DFT results

- clean (10-10) surface of AlN following HCl adsorption to a coverage of 2.2 molecules/nm², in-plane supercell area: 0.93 nm2: r2SCAN+rVV10 (remark: from a provisional projection) back-bond strength as mean ICOHP before modification, Al–N bonds that stay intact at surface Al bonding to 1 added Cl -6.41 eV, average Al-N back-bond ICOHP after surface modification (unbroken bonds, surface Al with 1 added Cl) -5.43 eV